{"compound": "NbS2", "system": "2D form, two layers, parallel, S over S", "method": "LDA", "work function [eV]": 6.3}
{"compound": "VMoS2TeSe", "space_group": "P3m1", "system": "2 + 2 superlattice", "method": "LAK", "net magnetic moment [μB/atom]": 0.2}